Calculated properties

Tl2MnSnTe4 in I-42m, -1% biaxial strain in the (001) plane by HSE → total magnetic moment per atom 0.00 μB/atom
infinite-layer LaNiO2, at 5 GPa by OFR2 → total magnetic moment per atom 0.17 μB/atom
LaMnSbO6 in P312, at 6 GPa by GGA-PBEsol → total magnetic moment per atom 0.33 μB/atom
C10H14FeN4O12 in P-1 by TASK → total magnetic moment per atom 0.10 μB/atom
LaCuSb2O7Cl in P4/mmm, at 6 GPa by r²SCAN → total magnetic moment per atom 0.09 μB/atom
CoPt5 in Amm2 by GGA-PBEsol → total magnetic moment per atom 0.61 μB/atom
CoGa2SSe3 in P1 by TASK (remark: not the ground state) → total magnetic moment per atom 0.43 μB/atom
UCo2Si2 in Fmmm, +3% biaxial strain in the (001) plane, other dimensions held by r²SCAN → total magnetic moment per atom 0.32 μB/atom
FeRh2Ge in I4/mmm, spins up-up-down by MGGAC → total magnetic moment per atom 0.34 μB/atom; vs lab value: FeRh2Ge (L21 type, tetragonally distorted, I4/mmm): saturation moment per atom 0.547 μB (77 K, in 3 kOe field, may be unsaturated)
Ni5Ge in C2/m, -1% biaxial strain in the (100) plane by r²SCAN → total magnetic moment per atom 0.28 μB/atom
Fe12GaGe3 in Imm2, spins alternating (010) planes by GGA-PBEsol → total magnetic moment per atom 0.00 μB/atom
Ba3V2O7 in I4/mmm, spins ferromagnetic by LDA → total magnetic moment per atom 0.06 μB/atom
CoNi4Cu3 in P2/m, -1% biaxial strain in the (001) plane by HISS (remark: doubtful: the run may have ended in a false, metastable or unconverged electronic or spin state) → total magnetic moment per atom 0.71 μB/atom
Ce2FeGe4 in Amm2, -1% uniaxial strain along [100] by GGA-PBEsol → total magnetic moment per atom 0.13 μB/atom
B20 CrGe in P2_13, at 9 GPa by LDA → total magnetic moment per atom 0.32 μB/atom
LaCrH6 in R-3m by r²SCAN+SOC (remark: not the ground state) → total magnetic moment per atom 0.37 μB/atom
MnFe2MgN in P4/mmm, +1% biaxial strain in the (001) plane by GGA-PBEsol → total magnetic moment per atom 0.83 μB/atom
Sb2RuFeO6 in Cm, -1.5% uniaxial strain along [100] by r²SCAN → total magnetic moment per atom 0.60 μB/atom
VS in P6_3mc, spins up-down-up-down by GGA-PBEsol → total magnetic moment per atom 0.00 μB/atom
PuSi3 in P4/mmm by HSE → total magnetic moment per atom 0.00 μB/atom
Sn2VSe5Te in P3m1 by r²SCAN → total magnetic moment per atom 0.12 μB/atom
TiRhCoGa in F-43m by revTPSS (remark: not the ground state) → total magnetic moment per atom 0.25 μB/atom
Cs4RhO4 in C2/m by r²SCAN → total magnetic moment per atom 0.33 μB/atom
TiCo3Ni2 in Amm2, on the lattice of FeCo3Ni2 by GGA-PBEsol → total magnetic moment per atom 0.51 μB/atom
Mn2FeCoNi2 in P3m1, +3% shear strain between [11-20] and [1-100] by r²SCAN → total magnetic moment per atom 2.25 μB/atom
Pu2O2S in P-3m1 by TASK → total magnetic moment per atom 2.00 μB/atom
Fe2BC3 in Fmm2, on the lattice of Ru2BC3 by LDA → total magnetic moment per atom 0.72 μB/atom
CrMnSe4 in C2/m by r²SCAN+rVV10 → total magnetic moment per atom 0.88 μB/atom
Fe4PtPdNi2 in Cmmm by r²SCAN+rVV10 → total magnetic moment per atom 1.77 μB/atom
TiCr2S6 in C2/m, -0.75% uniaxial strain along [010] by r²SCAN+rVV10 → total magnetic moment per atom 0.49 μB/atom
Ba2LaCoO6 in Fm-3m, +1% biaxial strain in the (001) plane by vdW-DF2 → total magnetic moment per atom 0.20 μB/atom
ZnMnAsO in P4/nmm, spins parallel by r²SCAN → total magnetic moment per atom 1.10 μB/atom